Simulation summary

crystal  symmetry  case  theory  remark  result  observed
Rb2NaHgF6 (rubidium sodium mercury fluoride)  I4/m  (100) slab, 6.1 Å film  r2SCAN+SOC  -  work function 7.31 eV  -
PtAgCu5Al  R3m  -  r2SCAN+SOC  -  density of states within about 0.4 eV of the Fermi level 0.346 states/eV per atom  -
Rh2P2SeS  P21  -  mBJ  -  calculated band gap 1.64 eV  -
CaAl2Te4 (calcium aluminum telluride)  P4/nbm  -  PBEsol  -  hole mass (harmonic mean over directions) 0.449 m_e; shear modulus (Hill average) 17.22 GPa; Young's modulus (Hill average) 43.54 GPa; elastic constant C11 42.05 GPa; elastic constant C12 24.91 GPa  -
BaZnAlSi2 (barium zinc aluminum silicide)  I-4m2  neutral vacancy on the Si sublattice, 25-atom cell, from the pure elements  r2SCAN+SOC  -  formation energy 1.01 eV  -
intermetallic CaCu2Zn3  P6/mmm  neutral vacancy on the Cu sublattice, 36-atom cell  r2SCAN-L  -  density of states within about 0.4 eV of the Fermi level 0.449 states/eV per atom  -
TiSiO4  P63mc  -  evGW0@r2SCAN  -  calculated band gap 7.48 eV  -
Au4Ag3Al  P4/mmm  neutral Al-on-Au antisite (12-fold site), 32-atom cell  MS1  -  density of states within about 0.4 eV of the Fermi level 0.269 states/eV per atom  -
Sc3ZnO (scandium zinc oxide)  P63/m  N substitutional on O, 1 in 6  SevenNet-l3i5 (machine-learned potential)  -  substitution energy 2.02 eV  -
CsNa2As (cesium sodium arsenide)  Pmmn  neutral vacancy on the As sublattice, 32-atom cell  MS0  -  net spin moment of the cell 1 μB; largest spin moment on one atom 0.019 μB  -
Au2BrI  P42cm  sheet, 2 layers  HSE06+D3(BJ)  -  calculated band gap 2.18 eV  -
Au8In2Ge (gold indium germanide)  Immm  (001) slab, 17.7 Å film  TM  doubtful: it includes the strain energy of another functional's geometry  surface energy 1.22 J/m2  -
intermetallic Ti2Pd3  C2/m  In substitutional on Ti, 1 in 12  r²SCAN  doubtful: it includes the strain energy of another functional's geometry  substitution energy 0.04 eV  -
Ga3InAs3Sb  Amm2  neutral interstitial Cu atom, 32-atom cell, from the pure elements  r2SCAN+SOC  doubtful: it includes the strain energy of another functional's geometry  formation energy 1.92 eV  -
TlIn4I5 (thallium indium iodide)  Immm  -  HSE06  -  volume 43.8 Å³/atom  -
PbSnS2  R-3m  neutral Sn vacancy, 32-atom cell  B3LYP  -  calculated widest gap near the Fermi level 1.050 eV; calculated gap between filled and empty levels 1.050 eV  undoped PbSnS2 (Pnma): optical gap = 1.05 eV
Ca3GaN (calcium gallium nitride)  Pm-3m  O substitutional on N, 1 in 7  HSE06  doubtful: the average over energy may be far from the value at the Fermi level itself, and can even change the other way  density of states within about 0.4 eV of the Fermi level 0.491 states/eV per atom  -
Hf2VN3 (hafnium vanadium nitride)  P-3m1  (10-10) slab, 10.8 Å film  optB88-vdW  doubtful  density of states within about 0.2 eV of the Fermi level 0.465 states/eV per atom  -
NpCu2Ge2 (neptunium copper germanide)  I4/mmm  (100) slab, 8.0 Å film  LDA  -  density of states within about 0.2 eV of the Fermi level 2.233 states/eV per atom; spin polarisation near the Fermi level 83.37 %; largest spin moment on one atom 3.872 μB  -
InAl5As6 (indium aluminum arsenide)  P1  neutral interstitial O atom, 36-atom cell  r²SCAN  -  largest shift of a host atom 0.550 Å  -
CdK2GeSe4(100) surface  I-42m  11.9 Å film  HISS  -  calculated smallest direct gap 3.335 eV  -
silver chloride  R3m  -  PBEsol  -  formation energy -0.41 eV/atom  AgCl (chlorargyrite, Fm-3m): formation enthalpy = -127.1 kJ/mol, or -0.6587 eV/atom (298.15 K)
LaIrRhSb2  P4/nmm  (100) surface, 9.1 Å film  vdW-DF-cx  -  work function 3.93 eV  -
Zr3YC2S2(11-20) surface  P3m1  6.9 Å film  PBEsol  -  surface energy 2.18 J/m2  -
Sc2FeAl4Si2  I4/mmm  neutral Sc vacancy, 36-atom cell  PBEsol  doubtful: it relaxed to a cell whose proportions differ from the given one's by over 8%  density of states within about 0.4 eV of the Fermi level 0.464 states/eV per atom  -
VWS2Se2  P1  neutral vacancy on the vanadium sublattice (next to 1 S and 5 Se), 24-atom cell  r2SCAN+D3(BJ)  -  mean outward shift of the defect site's first shell of neighbours 0.127 Å; largest shift of a host atom 0.491 Å  -
intermetallic MnPt3Cu(001) surface  Cmcm  7.7 Å film  r²SCAN  not the ground state  mean distance to the nearest neighbour 2.631 Å; distance between the film's outermost nuclei 6.010 Å; shortest distance between two atoms 2.597 Å  -
Au4ZnGe (gold zinc germanide)  Fddd  (010) slab, 11.3 Å film  LDA  doubtful: it includes the strain energy of another functional's geometry  surface energy 1.41 J/m2  -
nickel monosilicide  Pmmn  Co substitutional on Si, 6.25% Co  HISS  doubtful: it relaxed to a cell whose proportions differ from the given one's by over 8%  density of states within about 0.4 eV of the Fermi level 0.129 states/eV per atom; spin polarisation near the Fermi level 0.73 %; net spin moment of the cell 1.971 μB; largest spin moment on one atom 1.805 μB  -
AlGaB2P4(010) surface  Cm  7.0 Å film  BEEF-vdW  doubtful: it includes the strain energy of another functional's geometry  surface energy 0.93 J/m2  -
Ge4Si9C  Cm  -  PET-OMat-S (machine-learned potential)  -  volume 19.4 Å³/atom  -
Rb2NaRuF6 (rubidium sodium ruthenium fluoride)  Fm-3m  (110) slab, 9.0 Å film  r2SCAN+D3(BJ)  -  electron affinity 4.04 eV  -